Computed values

V_O–N complex near the a-HfO2/a-SiO2 interface, d_int = 5.5 Å (in a-HfO2, from interface #1) by r2SCAN meta-GGA (remark: one site in one model; a lower structure may be missing; not checked against measurements) -> Eb(N) at EF = midgap of a-HfO2 (vs. free N atom, Eb > 0 means bound) 4.56 eV
α-quartz SiO2(0001), 9.7 geminal silanols/nm², after OH → Cl exchange of 9.7 per nm², one impact of a neutral 25 eV Ar atom, incident along the surface normal, aim point 0.1 Å from the topmost Si, trajectory 1.31 Å from Cl (1.5 Å above the top) and 0.10 Å from a top Si, T = 0 K, depth measured down from the topmost host atom (negative above) by r2SCAN molecular dynamics (remark: one trajectory, not a mean) -> projectile depth at 36.6 fs -1.79 angstrom, projectile depth at 50.6 fs -1.49 angstrom, projectile depth at 65.7 fs -1.58 angstrom, projectile depth at 83.2 fs -1.97 angstrom, projectile depth at 101.2 fs -2.53 angstrom
H-terminated Si(100)-(2×1) (one H per dimer atom), band of the bend of SiH bonded to three Si (12 modes per cell) at the reacting site before the step Si-H* + Ru(EtCp)(dmpd) → Si-Ru(EtCp)* + Hdmpd (dmpd = 2,4-dimethylpentadienyl), supercell cross-section 1.2 nm² by rev-vdW-DF2 (remark: not checked against measurements) -> surface-normal component of the infrared intensity per cell 1.2 km/mol
zinc-blende CdTe, Cr_Cd defect, spin magnetic moments of 3 and 4 μB in charge states +1 and 0, respectively by r2SCAN meta-GGA (remark: from an extrapolated curve; such barriers missed their lab check, and real ones can be far lower) -> classical electron capture barrier at charge +1 from the configuration coordinate diagram 0.98 eV, classical barrier for hole capture at charge state 0 (configuration-coordinate diagram) 0.01 eV
the gas-phase addition RuOF4 + SiH2Cl2 → Ru(SiH2ClO)ClF4 by transition-state theory with Eckart tunneling on PW6B95-D3(BJ)//ωB97X-D3(BJ) (remark: not checked against measurements; spin-contaminated; part of the path wasn't followed, so the barrier may be higher; needs a change of spin, so may be far slower; may be far slower at low pressure; a path in another spin may be far faster) -> log10(k∞/cm³ molecule⁻¹ s⁻¹) at 100 °C on the singlet surface -32.8, log10(k∞/cm³ molecule⁻¹ s⁻¹) at 200 °C on the singlet surface -28.9, log10(k∞/cm³ molecule⁻¹ s⁻¹) at 300 °C on the singlet surface -26.4, log10(k∞/cm³ molecule⁻¹ s⁻¹) at 400 °C on the singlet surface -24.5
Zn-doped polar orthorhombic ZrO2 (Pca2₁) with Zn on 3.12% of cation sites and charge-compensating vacancies on 1.56% of O sites, (001)-oriented film at -2% epitaxial strain, biaxial, one Zr31ZnO63 special quasirandom structure, uniform switching through the t-phase by DFT-LDA (remark: the same calculation in r2SCAN+rVV10 missed its lab check; real films switch at far lower fields) -> intrinsic coercive field from the maximum slope of the switching path, forward 9.1 MV/cm, intrinsic coercive field for backward switching, from the steepest slope of the energy path 9.5 MV/cm
In-Ga-Zn oxide (amorphous, 2:3:1 metal atomic ratio), O vacancy with one H 3.0 Å away (charge 0; as H on metal; the missing O was bonded to 2 Ga and 1 Zn; the metals nearest to the vacant site are Zn at 2.1 Å, In at 2.1 Å, In at 2.5 Å, Ga at 3.2 Å and Ga at 3.6 Å) by HSE06 on r2SCAN geometries (remark: not checked against measurements; a learned potential made the glass; this form is never the stable one in HSE06) -> overall ESR hyperfine broadening from In, Ga and H nuclei (standard deviation σ) 626.0 mT, square root of the second central moment of the full EPR spectrum due to In, Ga and H hyperfine interactions without the nucleus contributing most 13.1 mT, PR_spin (fraction of cell, ≈170 atoms) 0.025
orthorhombic Hf0.5Zr0.5O2(100) film on an amorphous SiO2 substrate, Zr atom (bonded to 6 O at 2.08 to 2.23 Å and 1 Cl at 2.52 Å; bonded to the added Cl; 1.5 Å into the orthorhombic Hf0.5Zr0.5O2 from the interface) at an O vacancy with added Cl (charge -1; 0.1 Å into the amorphous SiO2 from the interface) in a stack by PBEsol ΔSCF on HSE06 geometries (remark: atoms' shifts narrowly missed their lab check; one small model of the interface; the alloy is an ordered stand-in; includes a wider rearrangement of the stack; atoms move off their sites) -> Zr 3d BE shift with respect to the mean line of pristine o-Hf0.5Zr0.5O2 -0.03 eV, initial-state effect on the Zr 3d core-level shift relative to the mean Zr 3d line of defect-free orthorhombic Hf0.5Zr0.5O2 -0.05 eV, final-state (screening) component of the Zr 3d binding-energy shift with respect to the mean peak position inside the orthorhombic Hf0.5Zr0.5O2 without the defect 0.02 eV
the reaction ScCl3* → ScCl2* + Cl* on Al/Sc-terminated Al3Sc(111) precovered with 8.6 CH3 per nm², 1.16 nm² cell by r2SCAN+rVV10//rev-vdW-DF2 (remark: the same calculation in rev-vdW-DF2 missed its lab check on clean surfaces' barriers; any barrier to entering the layer is left out; only an estimate, as no saddle converged) -> TS energy vs. gas-phase reactant 0.19 eV
an extra Ge atom in amorphous TiSi, relaxed from the largest voids, mean over sites by PBEsol on r2SCAN geometries (remark: not checked against measurements; a learned potential made the glass) -> insertion energy relative to bulk Ge 0.37 eV
dissociation step *CCHCHCC → *CCHCHC + *C on the (110) facet of RuAl terminated by both Al and Ru by rev-vdW-DF2 (remark: not checked against measurements) -> energy change of the surface reaction, each species adsorbed on its own -0.14 eV
amorphous In-Ga oxide (In:Ga = 1:5), O atom (bonded to 4 Ga at 1.84 to 2.21 Å), defect-free, quenched sample 8 by HSE06 on r2SCAN geometries (remark: such values missed their lab check; a learned potential made the glass) -> ¹⁷O quadrupolar coupling constant C_Q -2.25 MHz
amorphous HfO2 with 6.7 OH per nm², then modified (added HF: 0.8 per nm²), recoil ejection of F from the surface, F atom 0.48 Å below the topmost atom, with 1 F-Hf bond to the surface, 8.904 eV recoil along the outward surface normal, 1.19 nm² cell, 0 K, single trajectory by r2SCAN molecular dynamics (remark: the fragment may still share charge with the slab where its flight was stopped; a learned potential made the glass) -> F rise (t = 5.79 fs) 0.54 angstrom, F rise (t = 12.06 fs) 1.07 angstrom, F rise (t = 17.75 fs) 1.52 angstrom, F rise (t = 25.09 fs) 2.05 angstrom, F rise (t = 33 fs) 2.59 angstrom, F rise (t = 39.98 fs) 3.03 angstrom
F interstitial in an Ru(0001)/amorphous Al2O3/Ru(0001) stack, N = 10.5×10¹³ cm⁻², inside the electrode at 3.5 Å from interface 2 by DFT (PBEsol) (remark: one site in one model) -> net atomic charge of F from Bader analysis -0.67 e
amorphous InGaZnO4 capped with amorphous Al2O3, O atom (bonded to 3 Al at 1.73 to 1.95 Å; 3.0 Å from the defect's centre; 3.1 Å into the amorphous Al2O3 from the interface) at an O vacancy with added Cl (charge +1; 2.1 Å into the amorphous Al2O3 from the interface) in a stack by PBEsol ΔSCF on HSE06 geometries (remark: atoms' shifts narrowly missed their lab check; one small model of the interface; includes a wider rearrangement of the stack) -> oxygen 1s binding energy minus its average over the interior of the amorphous Al2O3 lacking the defect 0.49 eV, oxygen 1s chemical shift excluding final-state screening, referred to the average photoemission line inside the amorphous Al2O3 film without the defect 0.45 eV, O 1s binding energy shift arising from final-state effects, relative to the average line inside the amorphous Al2O3 in the absence of the defect 0.04 eV
β-Si3N4 (space group P63/m), vanadium atom occupying a Si lattice site, charge 0, spin 1/2, about Cs symmetry, nucleus: Si with 4 N at 1.71 to 1.74 Å, 3.01 Å from the atom with the most spin by DD-PBE0 on HSE06 geometries -> ∫(ρ↑ − ρ↓) dV over the atom's Voronoi cell 0.005 electrons
monoclinic ZrO2 (space group P21/c), La_Zr–Nb_Zr pair, most stable configuration of each charge state by HSE06 hybrid DFT (remark: the supercell may bias an open shell's anisotropy; not checked against measurements) -> min eig(Pij), elastic dipole tensor, q = -1, EF − E_VBM = 0 (positive for expansion) 9.0 eV, intermediate principal double-force moment of the defect (elastic dipole, positive = expansive), charge -1, Fermi level at the top of the valence band 15.1 eV, largest principal value of the elastic dipole tensor in charge state -1 with the Fermi level at the VBM (positive for lattice expansion) 19.5 eV
amorphous ZnSnO3, reaction Sn-O + NH3 → Sn-NH2 + H-O of one molecule with one Sn-O bond, at one 2.03 Å bond picked as typical, with the attacked Sn bonded to 6 O, and the leaving O to 1 Zn and 2 Sn at angles of 106° and 128° to the bond by r2SCAN+rVV10 (remark: barely checked against measurements; a learned potential made the glass; other bonds change too; probably about 0.2 eV too low, to judge by coupled cluster on molecules; the search is unsure in glasses with a metal; the energy may include a settling of the glass; a higher saddle may lie on the way) -> transition-state energy relative to the gas-phase molecule and pristine glass 2.53 eV
HfZrO4 (space group Pc), N on O's site next to W on Hf's site, polar orthorhombic phase, Hf and Zr in alternate (001) planes, charge 0, spin 1/2, on the O site with 2 Hf and 1 Zr at a mean 2.11 Å, about C1 symmetry, nucleus: Zr with 7 O at 2.04 to 2.28 Å, 3.4 Å from the atom with the most spin by DD-PBE0 on HSE06 geometries -> ∫(ρ↑ − ρ↓) dV over the atom's Voronoi cell 0.008 electrons
bare hexagonal La2O3(0001), O atom (bonded to C; O-C 1.14 Å) of intact adsorbed Mo(CO)6, coverage 0.83 per nm² by r2SCAN on r2SCAN+rVV10 geometries (remark: a bond of the surface opens) -> ground-state Bader charge of O -1.13 e
In-Ga-Zn oxide (amorphous, 1:3:2 metal atomic ratio), metal with a share of the trapped electrons at an O vacancy (charge 0) by HSE06 ΔSCF on r2SCAN geometries (remark: not checked against measurements; a learned potential made the glass; some sites include a lasting rearrangement of the glass) -> average Zn 2p binding energy shift for 7 sites occupied by Zn, with respect to the Zn average in the defect-free film -0.05 eV, lowest Zn 2p chemical shift from the mean zinc binding energy in the defect-free film (7 sites where the atom is zinc) -0.39 eV, highest zinc 2p binding-energy shift among the 7 sites occupied by zinc, with that element's mean in the defect-free film taken as zero 0.21 eV, Zn 2p binding energy shift scatter (1σ, 7 sites where the selected atom is Zn) 0.21 eV
amorphous Ga-Zn-O with Ga:Zn = 5:1, O atom (bonded to 2 Ga and 1 Zn; to 3 Ga and 1 Zn without the defect; 3.21 Å from the defect) at interstitial H (charge -1; as H on metal; nearest metals Zn at 1.7 Å, Ga at 1.7 Å, Ga at 2.6 Å, Ga at 2.6 Å and Ga at 3.3 Å) by r2SCAN meta-GGA (remark: such values missed their lab check; a learned potential made the glass; usually not the lowest form at this charge) -> ¹⁷O quadrupolar coupling constant C_Q -2.79 MHz, electric field gradient asymmetry parameter 0.73
hcp-Ru STGB (11-23)[1-100] with Sn solute, solute coverage of one atom per 0.83 nm² by RPBE (remark: the same calculation in r2SCAN missed its lab check) -> minimum segregation energy over all sites, relative to a substitutional site in bulk Ru (negative if bound) -1.28 eV
reaction Rh(EtCp)(chd)* → Rh(cyclo[CH2CHCHCHCHCH])(EtCp)* + H* on Rh(111) precovered with 7.6 O per nm², 1.57 nm² cell, chd: 1,3-cyclohexadiene by harmonic transition-state theory on rev-vdW-DF2 (remark: this method missed its lab check on clean surfaces' barriers; the layer has a lower arrangement that the search missed; counts from the reactant's rearranged layer; the top may be too high, as its layer is in a higher form than the reactant's; the search may have missed a lower arrangement of the layer; any barrier to entering the layer is left out; may be too fast, as any rise to the separated fragments isn't counted) -> log10 of the reactive sticking coefficient at 300 °C, neglecting site blocking by the layer 0.0
a-Y2O3, one He atom by r2SCAN+rVV10 (remark: not checked against measurements; a learned potential made the glass; in some cells counted from a lower form of the glass) -> binding energy at the deepest site in the host (free gas as zero, negative if bound, median across 5 cells) 0.24 eV, ZPE-corrected solution energy at the most stable site (relative to the free gas, negative if bound, median of 5 cells) 0.30 eV
interstitial H near the SiO2/4H-SiC interfaces on both polar faces (model 3), 3.1 Å inside the a-SiO2 layer from interface 1, the (0001) Si face of 4H-SiC, 1 O bonding in the +1 charge state, 1 Si in the -1 charge state by HSE06 hybrid DFT (remark: one site in one model; a metastable level; its rebonding leaves an atom further out short of a bond; the defect moves or rebonds away from this site; this method missed its lab check; includes rebonding) -> vertical charge transition level (charge 0 to -1) above the valence-band maximum of 4H-SiC 3.28 eV, E_relax after vertical transition (0 → -1) 1.43 eV, ΔQ between the relaxed geometries of charge states 0 and -1 10.2 amu^½ Å
gas-phase ion-pair formation e⁻ + ReO(NMe2) → ReO⁻ + NMe2⁺ (rearranged) + e⁻ by CCSD(T)//ωB97X-D3(BJ) (remark: not checked against measurements; some of this molecule's thresholds have a large triples correction) -> thermodynamic energy threshold E_thr at 0 K 8.09 eV
surface reaction Al(CH2CHCH2)(CH3)_ads → Al(CH3)_ads + CH2CHCH2_ads on NiAl(100), Al termination by RPBE//rev-vdW-DF2 -> activation energy from the adsorbed reactant 0.12 eV
aqueous conversion of [Cd(C2H8N2)(OH)(H2O)2]⁺ (distorted trigonal bipyramidal, singlet, ligand bound by 2 amine N) to [Cd(C2H8N2)(OH)(H2O)]⁺ (tetrahedral, singlet, ligand bound by 2 amine N), balanced by liquid water; ligand, in any protonation state: ethylenediamine by PBE0-D3(BJ)/SMD//B3LYP-D4 with no outer waters (remark: not checked against measurements) -> standard free energy change ΔG° at 25 °C -6.1 kJ/mol
breaking of the Al-N bond in a cluster model of AlN, Al(OH)2(H2O)-NHAl(OH)2(H2O), by HF with H3O⁺ participation in the aqueous phase, 1 M pre-complexed etchant, +3 explicit H2O, new metal-ligand bond forms first by LC-ωPBE-D3(BJ)/SMD//B3LYP-D4 (remark: this method missed its lab check; includes the metal's uptake of water; the metal may hold too few waters; forms with a further bridge, which can be much lower, were left out) -> activation free energy from the separated reactants to the first transition state (Al–F bond formation) at 25 °C -44.0 kJ/mol, Gibbs energy ΔG of the post-reactive complex relative to the reactants at infinite separation (25 °C) -140.5 kJ/mol
2H-phase MoS2 (P63/mmc) with 2.08% Cl-for-S substitution (dopant concentration 7.7×10²⁰ cm⁻³), bulk layered host, neutral dopants in periodic supercell geometry, lattice held at undoped r2SCAN+rVV10 values, site sym. m, w/o SOC by LAK on r2SCAN+rVV10 geometries (remark: not checked against measurements; another form is close in energy, and other methods may prefer it) -> computed average majority-spin in-gap impurity band energy relative to the VBM 0.57 eV, computed offset from the valence band maximum to the bottom of the majority-spin in-gap dopant band 0.46 eV, computed in-gap IB maximum, E_max − Ev (majority spin) 0.62 eV, proportion of majority-spin in-gap impurity band states occupied by electrons 100 %, weight of the majority-spin in-gap impurity states on the Cl site 9 %, total projected weight on Cl's neighbors of the in-gap impurity states in the majority spin channel 63 %
In-Ga-Zn oxide (amorphous, 2:1:3 metal atomic ratio), O atom (neighbours Zn at 2.05 Å (which has 4 O), Zn at 2.06 Å (4 O), In at 2.14 Å (6 O), In at 2.16 Å (6 O)), quenched, defect-free, sample ID 4, 1 eV broadening applied, energy calibrant: measured ZnO peak by r2SCAN with a full core hole (remark: not checked against measurements; a learned potential made the glass) -> absolute height of the 1st of 3 peaks in the oxygen K-edge absorption spectrum 1.03 Mb, oxygen K-edge photoabsorption cross section at peak 2 of 3 0.91 Mb, oxygen K-edge X-ray absorption cross section at peak 3 of 3 0.50 Mb